Calculated properties

Calculations on an O atom (neighbours Zn at 2.07 Å (which has 4 O), Zn at 2.12 Å (4 O), In at 2.16 Å (5 O), In at 2.20 Å (5 O); 3.0 Å from the defect) at an O vacancy holding one H (charge +1; as H on metal; the missing O was bonded to 1 In and 3 Zn; nearest metals Zn at 1.9 Å, Zn at 2.0 Å, In at 2.3 Å, Zn at 2.6 Å and Zn at 3.4 Å) in amorphous ternary oxide containing indium and zinc in a mole ratio of 1 to 2 with LAK on r²SCAN geometries (remark: such values missed their lab check; a learned potential made the glass) yield a quadrupole coupling C_Q of ¹⁷O of -3.00 MHz and a field-gradient asymmetry η of 0.32.
Calculations on an O atom (bonded to 3 Ga at 1.80 to 1.93 Å) in amorphous ternary oxide containing gallium and zinc in a mole ratio of 5 to 1 (undefected host, quenched structure no. 3) with LAK on r²SCAN geometries (remark: such values missed their lab check; a learned potential made the glass) yield a quadrupole coupling C_Q of ¹⁷O of 5.09 MHz.
With HSE06 on r²SCAN geometries, we obtain for an O atom (bonded to 2 In and 1 Ga; 3.48 Å from the defect) at interstitial H (charge +1; as a hydroxyl; nearest metals In at 2.6 Å, In at 2.8 Å, In at 2.8 Å, Ga at 3.3 Å and In at 3.6 Å) in amorphous In-Ga oxide (In:Ga = 2:1) (remark: such values missed their lab check; a learned potential made the glass) a quadrupole coupling C_Q of ¹⁷O of 5.27 MHz.
Calculations on an O atom (bonded to 1 In, 1 Ga and 2 Zn; 3.38 Å from the defect) at an O vacancy holding one H (charge -1; as H on metal; the missing O was bonded to 2 Ga and 1 Zn; nearest metals Ga at 1.6 Å, Zn at 1.7 Å, Ga at 1.9 Å, Ga at 2.9 Å and Zn at 3.4 Å) in amorphous phase of In-Ga-Zn-O with 1:3:2 cation stoichiometry with DFT-r2SCAN (remark: such values missed their lab check; a learned potential made the glass; it may ionize in a larger cell; metals trap two of the electrons, and in HSE06 such forms are almost never as stable as charge +1; the sign means little, as η is near 1) yield a quadrupole coupling C_Q of ¹⁷O of -2.84 MHz and a field-gradient asymmetry η of 0.91.
With LAK on r²SCAN geometries, we obtain for an O atom (bonded to 1 In, 1 Ga and 1 Zn; to 1 In, 2 Ga and 1 Zn without the defect; 3.88 Å from the defect) at interstitial H (charge -1; as H on metal; nearest metals In at 1.9 Å, In at 2.1 Å, Ga at 2.8 Å, In at 3.0 Å and Ga at 3.0 Å) in amorphous In-Ga-Zn oxide (In:Ga:Zn = 1:4:1) (remark: such values missed their lab check; a learned potential made the glass; usually not the lowest form at this charge; the sign means little, as η is near 1) a quadrupole coupling C_Q of ¹⁷O of -4.45 MHz.
With DFT-r2SCAN, we obtain for an O atom (bonded to 1 Ga and 3 Zn; 3.24 Å from the defect) at an O vacancy holding one H (charge -1; as H on metal; the missing O was bonded to 1 In, 1 Ga and 1 Zn; nearest metals Ga at 1.5 Å, Zn at 1.9 Å, In at 2.0 Å, Zn at 3.4 Å and Zn at 3.7 Å) in amorphous phase of In-Ga-Zn-O with 2:1:2 cation stoichiometry (remark: such values missed their lab check; a learned potential made the glass; it may ionize in a larger cell; metals trap two of the electrons, and in HSE06 such forms are almost never as stable as charge +1) a quadrupole coupling C_Q of ¹⁷O of 3.32 MHz and a field-gradient asymmetry η of 0.35.
Calculations on an O atom (bonded to 3 In and 1 Ga at 1.87 to 2.46 Å) in amorphous ternary oxide containing indium and gallium in a mole ratio of 3 to 1 (undefected host, quenched structure no. 7) with r²SCAN with semicore states (remark: such values missed their lab check; a learned potential made the glass; the sign means little, as η is near 1) yield a quadrupole coupling C_Q of ¹⁷O of -2.59 MHz.
Calculations on an O atom (bonded to 2 In and 1 Ga; 3.26 Å from the defect) at an O vacancy holding one H (charge +1; as H on metal; the missing O was bonded to 2 In and 1 Ga; nearest metals Ga at 1.7 Å, In at 2.2 Å, In at 2.3 Å, In at 3.6 Å and In at 3.7 Å) in amorphous ternary oxide containing indium and gallium in a mole ratio of 1 to 1 with LAK on r²SCAN geometries (remark: such values missed their lab check; a learned potential made the glass) yield a quadrupole coupling C_Q of ¹⁷O of 3.49 MHz.
With LAK on r²SCAN geometries, we obtain for an O atom (bonded to 4 In at 2.19 to 2.32 Å) in amorphous In-Ga-Zn oxide (In:Ga:Zn = 10:1:1) (defect-free, quenched sample 5) (remark: such values missed their lab check; a learned potential made the glass) a quadrupole coupling C_Q of ¹⁷O of 2.71 MHz.
Calculations on an O atom (bonded to 1 In and 3 Zn; 3.80 Å from the defect) at interstitial H (charge -1; as a hydroxyl; nearest metals Zn at 2.4 Å, Zn at 2.6 Å, Zn at 2.7 Å, Zn at 2.9 Å and Zn at 3.0 Å) in amorphous ternary oxide containing indium and zinc in a mole ratio of 1 to 5 with DFT-r2SCAN (remark: such values missed their lab check; a learned potential made the glass; it may ionize in a larger cell; metals trap two of the electrons, and in HSE06 such forms are almost never as stable as charge +1) yield a quadrupole coupling C_Q of ¹⁷O of -3.75 MHz and a field-gradient asymmetry η of 0.38.
With LAK on r²SCAN geometries, we obtain for an O atom (bonded to 2 In and 2 Zn; 3.68 Å from the defect) at an O vacancy with one H 3.5 Å away (charge -1; as H on metal; the missing O was bonded to 3 In and 1 Zn; the metals nearest to the vacant site are Zn at 1.5 Å, Zn at 1.7 Å, Zn at 1.8 Å, Zn at 2.4 Å and Zn at 3.2 Å) in amorphous InGaZnO4 (remark: such values missed their lab check; a learned potential made the glass; metals trap two of the electrons, and in HSE06 such forms are almost never as stable as charge +1; includes a lasting rearrangement of the glass) a quadrupole coupling C_Q of ¹⁷O of 2.58 MHz.
With LAK on r²SCAN geometries, we obtain for an O atom (bonded to 1 In, 1 Ga and 1 Zn; to 1 In, 1 Ga and 2 Zn without the defect; 3.92 Å from the defect) at interstitial H (charge -1; as a hydroxyl; nearest metals Zn at 2.3 Å, Zn at 2.4 Å, Ga at 2.6 Å, Zn at 2.8 Å and Ga at 3.1 Å) in amorphous In-Ga-Zn oxide (In:Ga:Zn = 1:2:1) (remark: such values missed their lab check; a learned potential made the glass; metals trap two of the electrons, and in HSE06 such forms are almost never as stable as charge +1) a quadrupole coupling C_Q of ¹⁷O of 4.14 MHz.
With HSE06 on r²SCAN geometries, we obtain for an O atom (bonded to 3 Ga; 2.66 Å from the defect) (the lower in coupling of 2 such) at an O vacancy holding one H (charge -1; as H on metal; the missing O was bonded to 3 Ga; nearest metals Ga at 1.5 Å, Ga at 1.8 Å, Ga at 2.2 Å, Ga at 3.3 Å and Ga at 3.4 Å) in a-Ga2O3 (remark: such values missed their lab check; a learned potential made the glass; metals trap two of the electrons) a quadrupole coupling C_Q of ¹⁷O of 6.22 MHz.
With LAK on r²SCAN geometries, we obtain for an O atom (of a hydroxyl; neighbours Ga at 1.97 Å (which has 4 O), In at 2.21 Å (6 O), In at 2.42 Å (6 O); H at 0.995 Å; 1.0 Å from the defect) at interstitial H (charge +1; as a hydroxyl; nearest metals Ga at 2.3 Å, In at 2.6 Å, In at 2.6 Å, Ga at 2.7 Å and Ga at 2.7 Å) in amorphous ternary oxide containing indium and gallium in a mole ratio of 1 to 2 (remark: such values missed their lab check; a learned potential made the glass) a quadrupole coupling C_Q of ¹⁷O of -4.13 MHz and a field-gradient asymmetry η of 0.49.
With LAK on r²SCAN geometries, we obtain for an O atom (bonded to 1 Ga and 2 Zn; to 2 Ga and 2 Zn without the defect; 3.09 Å from the defect) at interstitial H (charge -1; as a hydroxyl; nearest metals Zn at 2.4 Å, Zn at 2.4 Å, Zn at 2.5 Å, Zn at 2.6 Å and Ga at 2.7 Å) in amorphous ternary oxide containing gallium and zinc in a mole ratio of 1 to 1 (remark: such values missed their lab check; a learned potential made the glass; metals trap two of the electrons; includes a lasting rearrangement of the glass) a quadrupole coupling C_Q of ¹⁷O of -4.24 MHz.
Calculations on an O atom (bonded to 2 In and 2 Ga; 2.88 Å from the defect) at interstitial H (charge -1; as a hydroxyl; nearest metals Zn at 2.4 Å, In at 2.7 Å, In at 3.1 Å, Ga at 3.1 Å and Ga at 3.2 Å) in amorphous phase of In-Ga-Zn-O with 4:1:1 cation stoichiometry with HSE06 on r²SCAN geometries (remark: such values missed their lab check; a learned potential made the glass; it may ionize in a larger cell; metals trap two of the electrons, and in HSE06 such forms are almost never as stable as charge +1; includes a lasting rearrangement of the glass) yield a quadrupole coupling C_Q of ¹⁷O of -3.61 MHz.